Crystal; Symmetry; Method; Median of the energy distribution of optical transitions [eV]
MgCu2GeSe4; I-4; DFT (LDA); 2.348